Computed values

TiTaAl4 (Amm2, no. 38) by GGA-PBEsol -> phonon-limited resistivity at 300 K 16.5 μΩ cm
D022 TaNi3, -2.4% biaxial strain in the (001) plane by HSE -> lowest optical phonon at the zone centre (negative if imaginary) 155.9 cm⁻¹